{"formula": "Cl adsorbed on clean Si(111)-2×2 (adatom and rest-atom structure), 7.8 atoms/nm²", "case": "removal of one surface atom as SiCl2(g), 1.53 nm² supercell", "xc": "r2SCAN+rVV10", "remark": "not checked against measurements; a rebuilt layer, which a real surface needn't reach; an upper bound", "removal energy (at the easiest site found, with any ligands taken from the surface) [eV]": 3.74}